Simulation summary

crystal & system & method & remark & intrinsic-atomic-orbital (IAO) charge of Ga (ground state) [e] \\
\hline
Al2O3 on (0001)-oriented GaN & Ga atom (bonded to 4 N at 1.92 to 2.10 Å; 4.6 Å from the defect's centre; 1.5 Å into the GaN from the interface at the Ga face (0001) of GaN) at a Ga vacancy (charge -3; 6.1 Å into the GaN from the interface at the Ga face (0001) of GaN) in a stack & HSE06 & one small model of the interface; the glass has partly ordered & 0.91 \\
pseudomorphic Al0.25Ga0.75N layer on a GaN(0001) substrate & Ga atom (bonded to 3 N at 1.93 to 1.94 Å; 2.0 Å from the defect's centre; 1.0 Å into the GaN from the interface at the Ga face (0001) of GaN) at an N vacancy (charge +1; 1.6 Å into the GaN from the interface at the Ga face (0001) of GaN) in a stack & HSE06 & one small model of the interface; the alloy is an ordered stand-in & 0.69 \\
Si3N4/Al0.25Ga0.75N (polar faces) & Ga atom (bonded to 3 N at 1.96 to 1.98 Å; 1.9 Å from the defect's centre; 5.8 Å into the Al0.25Ga0.75N from the interface at the metal face (0001) of Al0.25Ga0.75N) at an N vacancy (charge +1; 5.8 Å into the Al0.25Ga0.75N from the interface at the N face (000-1) of Al0.25Ga0.75N) in a stack & HSE06 & one small model of the interface & 0.60 \\
HfO2 on (0001)-oriented GaN & Ga atom (bonded to 4 N at 1.86 to 2.05 Å; 1.9 Å from the defect's centre; 1.5 Å into the GaN from the interface at the N face (000-1) of GaN) at an N dangling bond (backed by three Ga) (charge -1; 1.1 Å into the GaN from the interface at the N face (000-1) of GaN) in a stack & HSE06 & one small model of the interface & 0.81 \\